DFT results

## KPZn, slab model of the (11$\bar{2}$0) surface, thickness ≈ 10 Å, indices referred to the ordered cell
HSE06 results
electron affinity: 2.25 eV

## orthorhombic AsGa$_{3}$NP (space group No. 44), (0 1 0) slab, 3.7 Å slab
HSEsol results
electron affinity: 3.83 eV

## BaSrTe2 (space group R3m), (11-20) surface, 11.7 Å film
PBEsol results
electron affinity: 2.38 eV

## monoclinic Mo$_{3}$S$_{2}$Se$_{3}$Te (space group No. 8), two-dimensional crystal, 1-layer-thick film
r2SCAN+D3(BJ)-ATM+SOC results
remark: doubtful
electron affinity: 3.65 eV

## MoReSe$_{6}$Ta, Br substituting for Se (Br$_\text{Se}$) (next to 1 Mo and 2 Re) in a sheet, 1/18 substitution
HSE06 results
remark: doubtful
electron affinity: 3.91 eV

## Cd2ZnS2Te (space group Cm), (010) surface, 6.2 Å film
HISS+SOC results
electron affinity: 3.40 eV

## monoclinic B$_{2}$Ba$_{2}$CaS$_{6}$ (space group No. 12), (1 0 0) slab, 9.9 Å slab
MS2 results
electron affinity: 1.90 eV

## orthorhombic BGa$_{2}$N$_{2}$P (space group No. 44), (1 0 0) slab, 6.4 Å slab
r2SCAN+rVV10 results
electron affinity: 3.56 eV

## HfZr2S6 (space group R-3), sheet, 1 layer
rVV10 results
electron affinity: 5.34 eV

## orthorhombic As$_{2}$Ga$_{3}$P (space group No. 36), (0 1 0) slab, 10.2 Å slab
HSE06 results
electron affinity: 3.62 eV

## orthorhombic AlP$_{3}$Si (space group No. 62), (0 0 1) slab, 12.1 Å slab
r2SCAN results
electron affinity: 4.67 eV

## CdI2-type Br$_{2}$Co, two-dimensional crystal, 4-layer
HSE06 results
electron affinity: 3.96 eV

## CdZn3O4 (space group I-42m), (100) surface, 7.0 Å film
HSE06 results
electron affinity: 5.60 eV

## In2AlAs3 (space group C2221), (110) surface, 16.9 Å film
WC results
electron affinity: 3.74 eV

## monoclinic PdPtSe$_{4}$ (space group No. 12), two-dimensional crystal, 1-layer-thick film
r2SCAN+D3(BJ) results
electron affinity: 4.92 eV

## rhombohedral LuPo$_{2}$Tl (space group No. 166), (11$\bar{2}$0) slab, 8.8 Å slab
PBEsol results
electron affinity: 3.43 eV

## antifluorite ORb$_{2}$, (1 1 0) slab, 14.2 Å slab
r2SCAN results
electron affinity: 0.97 eV

## monoclinic PtS$_{6}$Sn$_{2}$ (space group No. 12), two-dimensional crystal, 2-layer
r2SCAN+D3(BJ) results
electron affinity: 4.88 eV

## orthorhombic Al$_{2}$In$_{3}$N$_{2}$P$_{3}$ (space group No. 44), (1 0 0) slab, 7.5 Å slab
vdW-DF2 results
electron affinity: 4.51 eV

## monoclinic ordered Sn$_{0.75}$Ge$_{0.25}$S$_{0.25}$Se$_{1.75}$ (space group No. 8), two-dimensional crystal, 2-layer
rVV10 results
remark: doubtful
electron affinity: 5.73 eV

## monoclinic CdInLiSe$_{3}$ (space group No. 8), (0 1 0) slab, 6.3 Å slab
PBEsol results
electron affinity: 4.11 eV

## monoclinic Ca$_{2}$CrNbO$_{6}$ (space group No. 14), (0 1 0) slab, 11.0 Å slab
r2SCAN results
remark: not the ground state
electron affinity: 3.38 eV

## Cd5SSeTe3 (space group R3m), (11-20) surface, 4.4 Å film
PBEsol results
electron affinity: 3.57 eV

## GaRhSe$_{3}$, two-dimensional crystal
LDA results
electron affinity: 5.00 eV